Computed values

Calculations on Cr3Se8 (space group R-3, rhombohedral) with HSEsol yield a largest spin moment on one atom of 2.987 μB.
Calculations on neutral indium on the antimony site (InSb) in In2AsSb (space group Pmc21, orthorhombic) (periodic cell with 32 atoms) with GGA-PBEsol yield a theoretical gap between filled and empty levels of 0.000 eV.
With PET-OMAD-S (machine-learned potential), we obtain for ScPt2Zn (space group P63/mmc) a bulk modulus of 149 GPa.
With HSEsol, we obtain for Sc4Ni2ZnGa (10-10) (space group R-3m, rhombohedral) (thickness t = 3.9 Å) a work function of 3.3 eV.
With OFR2, we obtain for a magnesium substitutional on titanium (MgTi) in TiWRu3Co3 (space group P-4m2, tetragonal) (substituted fraction x = 1/4) a density of states within about 0.4 eV of the Fermi level of 1.155 states/eV per atom.
Calculations on a neutral C interstitial in TiNi2Al5 (space group I4/mmm) (32-atom cell, from the pure elements) with GGA-PBEsol yield a defect formation energy of 0.6 eV.
With HSE, we obtain for SrAgCu2Sb2 (10-10) (space group P-3m1, trigonal) (thickness t = 11.4 Å) a density of states within about 0.2 eV of the Fermi level of 0.355 states/eV per atom.
With MS1, we obtain for a niobium substitutional on silicon (NbSi) (site 2 of 2) in alpha-silicon nitride (space group P31c, trigonal) (substituted fraction x = 1/24) a net spin moment of the cell of 1.001 μB.
Calculations on Pb substituting for Ta (3-fold site) in Ba5Ta4O15 (space group P-3m1) (1 in 4) with GGA-PBEsol yield a net spin moment of the cell of 1 μB and a largest spin moment on one atom of 0.322 μB.
Calculations on Mn3Fe6CoNi5 (space group Cm, monoclinic) with r²SCAN yield a net moment of 2.2 μB per atom.
Calculations on MgZn4CdHg4Se4Te6 (space group P1) with GGA-PBEsol yield an energy of formation of -0.4 eV per atom.
Calculations on a nanosheet of Mo2S3Se (space group Pmc21, orthorhombic) (2-layer slab) with rVV10 (remark: doubtful) yield an ionization potential of 5.9 eV.
With HSE, we obtain for TaAl (space group P63/mmc) a density of states within about 0.2 eV of the Fermi level of 0.346 states/eV per atom and a mean Fermi velocity of 7.267 10⁵ m/s.
Calculations on Zr4Co4AlGa (space group C2/m, monoclinic) with BEEF-vdW (remark: doubtful: it includes the strain energy of another functional's geometry) yield an energy of mixing from Zr2Co2Al and Zr2Co2Ga in the Immm structure of -0.429 meV/atom.
Calculations on Ti3MoRuCo (space group P4mm) with r²SCAN yield a density of states within about 0.4 eV of the Fermi level of 0.743 states/eV per atom.
Calculations on Pt5PdNi6 (space group Immm, orthorhombic) with r²SCAN yield a density of states within about 0.4 eV of the Fermi level of 1.059 states/eV per atom, a spin polarisation near the Fermi level of -61.46 % and a largest spin moment on one atom of 0.955 μB.